## Si dangling bond back-bonded to three O atoms near the interface of SiO$_2$ on the polar (0001) and (000-1) faces of 4H-SiC, 4.6 Å from interface 1 on the amorphous SiO$_2$ side, Si-face (0001) 4H-SiC/SiO$_2$ interface
HSE06 hybrid DFT results
remark: one site in one model; this method missed its lab check
transition level above valence band of 4H-SiC (+1/0): 2.06 eV
transition level above valence band of 4H-SiC (0/-1): 3.11 eV